## RhZn, (110) slab, slab thickness of about 10 Å
OFR2 results
density of states within about 0.2 eV of the Fermi level: 0.871 states/eV per atom

## ZrTiPd2, (110) slab, about 13 Å thick, orientation given in the ordered crystal's axes, with zinc in place of the outermost palladium
PBEsol results
density of states within about 0.2 eV of the Fermi level: 1.107 states/eV per atom
spin polarisation near the Fermi level: 10.35 %
largest spin moment on one atom: 0.941 μB

## In4P3Sb (P1), substitutional lead impurity at the indium site (site 1 of 8), substituted fraction x = 1/16
r²SCAN results
remark: doubtful: the moment doesn't fit the electron count, so bands are partly filled on this k-mesh
net spin moment of the cell: 0.667 μB
largest spin moment on one atom: 0.114 μB

## Fe13Ge3 (Pm-3m), Li substituting for Fe (site 2 of 4), 1 in 26
PBEsol results
substitution energy: 0.96 eV

## Sr5As3 (P63/mcm), substitutional calcium impurity at the strontium site (3-fold site), substituted fraction x = 1/20
r²SCAN results
density of states within about 0.4 eV of the Fermi level: 0.244 states/eV per atom

## MgV2O5 (Cmcm), substitutional cadmium impurity at the vanadium site, 25% Cd doping
PBEsol results
lattice constant a: 3.536 Å
lattice constant b: 9.873 Å
lattice constant c: 12.65 Å
mean distance from the doped site to its nearest neighbour: 2.009 Å
change in volume per atom: 9.828 %

## TiRu4Si2Ge (Pmmm)
r²SCAN results
calculated band gap: 0.00 eV

## Cs2KRhCl6 (Fm-3m)
MACE-MPA-0 (machine-learned potential) results
bulk modulus: 15 GPa

## Fe3Ni5 (R3m)
PET-OMat-S (machine-learned potential) results
remark: without LO-TO splitting
highest zone-center phonon: 304 cm⁻¹

## TaNbSi3C5 (P3m1), substitutional antimony impurity at the tantalum site, substituted fraction x = 1/4
r²SCAN results
lattice constant a: 3.191 Å
lattice constant c: 13.60 Å
mean distance from the doped site to its 4 nearest neighbours: 2.084 Å
change in volume per atom: 0.573 %

## ScTiCu4GaAl (P4/mmm), Zn substituting for Cu, 1 in 16
PBEsol results
density of states within about 0.4 eV of the Fermi level: 0.319 states/eV per atom

## Zn8S2TeSe5 (Pm)
GW (G0W0 from PBE) results
calculated band gap: 1.82 eV

## MgSc3Pd2, (110) slab, ~12 Å thick, outermost Mg replaced by Zn
GAM results
work function: 3.37 eV

## Ni6SnSe2 (I4mm)
PBEsol+DMFT results
largest lasting moment of a d shell in the paramagnet: 0.270 μB
largest instantaneous moment of a d shell: 1.028 μB
mass enhancement of the quasiparticles: 1.620

## LaRuSi2 (P21/m), Pd substituting for Ru, 1 in 8
HSE06 results
substitution energy: -0.05 eV

## AmOBr (P4/nmm), neutral copper interstitial, 24 atoms per supercell
r²SCAN results
remark: doubtful
density of states within about 0.4 eV of the Fermi level: 0.680 states/eV per atom
spin polarisation near the Fermi level: 100 %

## ZrNi2Si2 (I4/mmm), substitutional scandium impurity at the zirconium site, substituted fraction x = 1/5
optPBE-vdW results
density of states within about 0.4 eV of the Fermi level: 0.608 states/eV per atom

## NiCu2Al (I-4m2), (100)-oriented surface, 7.2 Å slab
HSE06 results
calculated band gap: 0.00 eV

## Sn3GeSi2 (Cm), neutral germanium-on-tin antisite (next to 1 Ge and 3 Sn), pure-element reservoirs, 36-atom supercell
HSE06 results
remark: doubtful: it includes the strain energy of another functional's geometry
formation energy: -0.01 eV

## Pt4Cu5 (I4/mmm)
EAM (force field) results
volume: 12.6 Å³ per atom

## InGaSeTe (P3m1), nanosheet, 1 monolayer
PBEsol+D3 results
remark: doubtful
electron affinity: 4.75 eV

## Sr3Al2Ge2 (Immm), (010) surface, 12.0 Å film
HSE06 results
calculated band gap: 0.00 eV

## CsAlCl4 (Pnma), Te substituting for Cl (site 1 of 3), 1 in 32
HSE06 results
calculated widest gap near the Fermi level: 3.002 eV
calculated gap between filled and empty levels: 1.538 eV
net spin moment of the cell: 1 μB
largest spin moment on one atom: 0.463 μB

## AgGaSTe (Cc), (010) surface, 4.2 Å film
HSE06 results
surface energy: 0.20 J/m²